In2Ga4O9 (space group C2/m), v_{O}^{0} by DFT-r2SCAN -> change in net spin moment caused by a single vacancy 0.00 μB
ZnInAsSe (space group R3m), v_{Zn}^{0} by r²SCAN+rVV10 -> change in net spin moment caused by a single vacancy 0.00 μB
YMnW2O8 (space group P-1), v_{O}^{0} by r²SCAN+U -> change in net spin moment caused by a single vacancy 2 μB
tetragonal WO3 (space group P4/nmm), v_{O}^{0} by DFT-r2SCAN -> change in net spin moment caused by a single vacancy 0.00 μB
MnGaAl2 (space group P4_2/mnm), v_{Mn}^{0} by DFT-r2SCAN -> change in net spin moment caused by a single vacancy 2.49 μB
CaFe2O4-type NaTi2O4, v_{O}^{0} by DFT-r2SCAN -> change in net spin moment caused by a single vacancy 0.00 μB
half-Heusler HoPtSb, v_{Pt}^{0} by DFT-r2SCAN (remark: 4f moments left out) -> change in net spin moment caused by a single vacancy 0.00 μB
BaGaN (space group Cmcm), v_{N}^{0} by DFT-r2SCAN -> change in net spin moment caused by a single vacancy 0.00 μB
Sc3AlN (space group Pm-3m), v_{N}^{0} by DFT-r2SCAN -> change in net spin moment caused by a single vacancy 0.00 μB
Hf3PbN (space group Cmcm), v_{N}^{0} by DFT-r2SCAN -> change in net spin moment caused by a single vacancy 0.00 μB
La2Ir3Al (space group R-3m), v_{Ir}^{0} by DFT-r2SCAN -> change in net spin moment caused by a single vacancy 0.00 μB
MnCo2Ga3 (space group P4/mmm), v_{Mn}^{0} by DFT-r2SCAN -> change in net spin moment caused by a single vacancy 2.27 μB